substitutional fluorine impurity (F_O) in amorphous In-Ga-Zn-O of composition In:Ga:Zn = 3:1:1, at an O site originally bonded to In at 2.06 Å, In at 2.06 Å, In at 2.17 Å, Fermi level at the conduction band minimum, against ½F2 and ½O2; r²SCAN (remark: a learned potential made the glass; not checked against measurements; one site in one model; it settled at another place or with other bonds; includes a lasting rearrangement of the glass); formation energy at charge +1 -1.77 eV